DFT results

| crystal | case | theory | remark | oxygen K-edge photoabsorption cross section at peak 1 of 5 [Mb] | absolute height of the 2nd of 5 peaks in the oxygen K-edge absorption spectrum [Mb] | O K-edge absorption cross section at the 3rd of 5 peaks [Mb] | σ_peak (O K-edge, peak 4 of 5) [Mb] | σ_peak (O K-edge, peak 5 of 5) [Mb] |
|---|---|---|---|---|---|---|---|---|
| amorphous InGaZnO4 quenched at 270 K/ps | O atom (neighbours Ga at 1.84 Å (which has 4 O), In at 2.07 Å (5 O), In at 2.17 Å (5 O)), quenched sample no. 1, free of defects, convolved with a 1 eV broadening function, energies calibrated on the observed peak of ZnO | r2SCAN with half a core hole | not checked against measurements; a learned potential made the glass | 1.09 | 0.98 | 0.91 | 0.64 | 0.56 |